{"compound": "Cs1 Eu1 Mg1 Te3", "space_group": "Cmcm", "system": "151Eu Mössbauer parameters", "method": "r2SCAN+rVV10", "δ_IS (Eu, rel. to EuF3) [mm/s]": -5.7, "quadrupole coupling eQV_zz at the Eu site [mm/s]": 2.43, "principal component of the electric field gradient at the europium site [×10²¹ V/m²]": 1.93, "quadrupole asymmetry parameter for europium": 0.89}
{"compound": "Cl5 Cs1 Eu2", "space_group": "I4/mcm", "system": "151Eu Mössbauer parameters", "method": "r2SCAN+rVV10", "δ_IS (Eu, rel. to EuF3) [mm/s]": -13.9, "quadrupole coupling eQV_zz at the Eu site [mm/s]": -3.57, "principal component of the electric field gradient at the europium site [×10²¹ V/m²]": -2.84, "quadrupole asymmetry parameter for europium": 0.53}